DFT results

## Sc3Sn in P63/mmc, (20-21) surface
r2SCAN results
surface energy γ: 1.16 J/m2

## cubic Sr4PbAs4 (strontium lead arsenide) in P-43n, (210) slab
r2SCAN+rVV10 results
remark: may be polar
surface energy γ: 0.76 J/m2